Computed values

According to r2SCAN molecular dynamics, the recoil ejection of Br from the surface of hydroxylated monoclinic HfO2(001), with 7.6 bridging OH per nm², then modified (OH replaced by Br: 0.9 per nm²) (primary knock-on atom Br in the topmost position, 1 Br–Hf bond to the slab, directed along the normal toward vacuum, 1.06 nm² cell, 0 K) (remark: not checked against measurements; it probably comes clear as an ion, and the cost of making it neutral is counted) has an outward kinetic energy left to the Br once it has escaped (estimated after a recoil of 5.766 eV) of 0.09 eV.
At the PBEsol ΔSCF on r2SCAN+rVV10 geometries level, an N atom (bonded to 2 H and N, and to Al of the surface) of intact adsorbed N2H4 on clean (111) surface of aluminum (adsorption density 0.91 nm⁻²) (remark: its lab check passed, but had no case like this) shows a core-level N 1s binding energy (from the Fermi level, calibrated to one measured line) of 401.19 eV.
According to optB88-vdW//rev-vdW-DF2, the reaction Al(CH3)3* → Al(CH3)2* + CH3* on Al/Rh-terminated RhAl(110) precovered with 11.9 F per nm² (1.01 nm² cell) (remark: the same calculation in rev-vdW-DF2 missed its lab check on clean surfaces' barriers; the layer has a lower arrangement that the search missed; the saddle has no imaginary mode on a rigid slab; the surface itself rearranges; counts from the reactant's rearranged layer; may include a further rebuilding of the surface; the top lies below the separated reactants or products) has an energy of the transition state relative to the gas-phase reactant of -1.85 eV.
According to LAK on r2SCAN geometries, an O atom (bonded to 1 In, 1 Ga and 2 Zn; 2.92 Å from the defect) at an O vacancy holding two H (charge +2; as one H on metal and a hydroxyl; the missing O was bonded to 1 In, 1 Ga and 1 Zn; nearest metals Ga at 2.1 Å, Zn at 2.2 Å, In at 2.7 Å, Ga at 2.8 Å and Zn at 3.1 Å) in amorphous multicomponent oxide with In, Ga and Zn cations in a mole ratio of 1:4:1 (remark: such values missed their lab check; a learned potential made the glass) has a quadrupole coupling C_Q of ¹⁷O of 1.59 MHz.
According to r2SCAN+rVV10, a single adatom of Hf at a step of type A (square microfacet) on Re(0001) (remark: this method missed its lab check on barriers) has a hopping barrier on the upper terrace of 0.131 eV, a hopping barrier along the step's foot of 0.203 eV, a barrier for descending the step by a hop, from its upper edge of 0.898 eV, a Ehrlich-Schwoebel barrier by a hop (descent saddle less terrace saddle) of 0.915 eV, a barrier for descending the step by exchange, from its upper edge of 0.794 eV and a Ehrlich-Schwoebel barrier by exchange (descent saddle less terrace saddle) of 0.810 eV.
At the r2SCAN+rVV10 level, the ligand transfer F* + AlCl(CH3)2 → CH3* + AlFCl(CH3), which hands CH3 to a top Al atom (originally bonded to 2 O and 2 F; already with 1 CH3 in place of as many F) on fluorinated α-Al2O3(0001) with 10.2×10¹⁴ F/cm² (periodic surface cell, 1.37 nm² in area) (remark: the saddle may be that of another motion; the starting surface has a lower form) shows a zero-point correction to the activation barrier (from the adsorbed state) of 0.02 eV and a zero-point correction to the transition-state energy (relative to the separated reactants) of 0.07 eV.
At the RPBE on rescaled r2SCAN geometries level, the As_Si–As_Si defect pair in NiSi (nickel monosilicide) (Pnma, #62) (isostructural with MnP, 96 sites per supercell, pair at 3.19 Å with a nominal site separation of 3.16 Å, coordination shells sharing 2 host atoms) (remark: not checked against measurements) shows a binding energy (positive if they attract) of 0.027 eV.
At the LC-ωPBE-D3(BJ)/SMD//B3LYP-D4 level, the HF2⁻-induced splitting of the Si–Si linkage in Si(SiH3)3-SiH3 (a molecular model of silicon) in water with NH4⁺ present (explicit solvation by 3 extra waters, 1 molar etchant in preassociated form, direct channel, not via an adduct) (remark: this method missed its lab check) shows a Gibbs energy barrier at 25 °C (largest rise from the reactants or any minimum reached first) of 153.3 kJ/mol and a log10 of the Eyring rate per bond in s⁻¹ (25 °C, 1 mol/L of preassociated etchant) of -14.1.